Calculated properties

Q: What does LAK on r2SCAN geometries give for an In atom (with a share of the trapped electrons; neighbours O at 2.12, 2.14, 2.15 and 2.21 Å; nearest metal In at 2.90 Å; 1.83 Å from the defect) at an O vacancy (charge 0; the missing O was bonded to 2 In and 1 Ga; nearest metals In at 1.7 Å, In at 1.8 Å, Ga at 2.2 Å, In at 3.6 Å and Zn at 3.8 Å) in amorphous In-Ga-Zn-O (In:Ga:Zn = 10:1:1) (remark: such values missed their lab check, which had only other elements; a learned potential made the glass; it may ionize in a larger cell)?
A: The ¹¹⁵In C_Q is 166 MHz and the ηQ is 0.49.

Q: What does HSE06 give for W on Ga's site with added H near the interface of amorphous HfO2 on amorphous InGaZnO4 (2.8 Å into the amorphous InGaZnO4 from interface 1) (remark: one site in one model; shallow levels aren't counted; includes a wider rearrangement of the stack)?
A: The Fermi-level-independent charge state in the band gap of amorphous InGaZnO4 is 4 e.

Q: What does r2SCAN give for the point defect H(i) in monoclinic indium gallium zinc oxide InGaZnO4 (space group P2/m) (Ga and Zn ordered in rows, charge +1, C1 but nearly Cs symmetry, local vibrational mode: the 2nd highest of 3, a bend or wag of H across its bond to O)?
A: The kinetic energy distribution (KED) fraction for the H atom in the defect is 0.90 and the mode kinetic energy fraction on O at 0.97 Å from the defect's H is 0.05.

Q: What does rev-vdW-DF2 give for F* on Si-terminated C54-TiSi2(111) (Si precoverage 17.6 nm⁻²) (in-plane cell area 1.36 nm²) (remark: the surface itself rearranges; the layer rearranges into a lower form than its reference; the layer has a lower arrangement that the search missed; the search may have missed a lower arrangement of the layer)?
A: The shortest interfacial F–Si bond, adsorbate F to surface Si is 1.63 angstrom.

Task: estimate the PBEsol on r2SCAN+rVV10 geometries result for rutile TiO2 with 1 Y for Ti and 1 F for O in 16 formula units (lowest arrangement found, stress-free, space group Cm, the ideal rutile cell's axes a ≤ b) (remark: not checked against measurements; the rutile cell can't hold a distortion that may lower it).
Answer: ⟨Z*aa⟩ of O -3.00 e, average Born dynamical charge of O along b -3.00 e, Born effective charge along c averaged over all O ions -3.66 e, ⟨Z*aa⟩ of F -1.71 e, average Born dynamical charge of F along b -1.71 e and Born effective charge along c averaged over all F ions -1.79 e

Task: estimate the r2SCAN-D4//ωB97X-D3(BJ) result for the dissociation of NbFCl2 into NbFCl and Cl in the gas phase (remark: not checked against measurements).
Answer: bond dissociation energy at 0 K 4.47 eV

Task: estimate the PBEsol result for the 33° (-7 7 -2)/(-5 5 -6) asymmetric grain boundary in θ-CuAl2 (remark: not checked against measurements; may depend on the cell's size).
Answer: grain boundary energy per unit area 0.56 J m-2

Task: estimate the DD-r2SCAN result for a C(i)-Ga(Si) pair in diamond cubic Si (space group Fd-3m) (spin magnetic moments of 0 and 1 μB in charge states +1 and 0, respectively, metastable in charge state 0) (remark: it has rearranged away from the named sites; one vibration describes it poorly; from an extrapolated curve; such barriers missed their lab check, and real ones can be far lower).
Answer: height of the crossing point above the initial-state minimum in the configuration coordinate diagram, electron capture at q = +1 0.01 eV and non-radiative electron-capture barrier by Marcus theory, starting from charge state +1 0.01 eV

Q: What does LDA give for polar orthorhombic (Pca21) HfO2 with Gd on 6.25% of the cation sites and compensating vacancies on 1.56% of the O sites ((001) film at 0% biaxial strain, one quasi-random Hf30Gd2O63 cell, single domain, axis 1 the long one and 3 along the polarization as counted from fluorite) (remark: not checked against measurements)?
A: The elastic constant C11 is 403 GPa, the elastic constant C22 is 395 GPa, the elastic constant C33 is 386 GPa, the elastic constant C23 is 135 GPa, the elastic constant C13 is 133 GPa and the elastic constant C12 is 165 GPa.

Task: estimate the LDA result for m-Hf0.5Zr0.5O2 (space group P21/c) with substitutional Ta at 6.25% of cation sites and N at 3.12% of anion sites (σ = 0, single SQS configuration, Hf15Zr15Ta2O62N2) (remark: not checked against measurements).
Answer: mean electronic dielectric constant 5.31

Q: What does RPBE//rev-vdW-DF2 give for the reaction Al(acac)Cl2* → Al(acac)Cl* + Cl* on Al/Ni-terminated NiAl(110) (acac: acetylacetonate) (remark: the top lies below the separated reactants or products)?
A: The ETS relative to the gas-phase reactant is 0.41 eV.

Q: What does r2SCAN + T-matrix and Boltzmann transport give for the point defect H(Sb) in zinc-blende GaSb (defect charge -2, off-center H resembling an interstitial next to a vacancy, scattering by free carriers excluded, 1e20 defects per cm³) (remark: this method missed its lab check on dopants that give free carriers; the defect's scattering is probably a little low; rough, as an atom is too loosely held to be harmonic)?
A: The κL (300 K, defect IFC perturbation only) is 8.15 W m-1 K-1.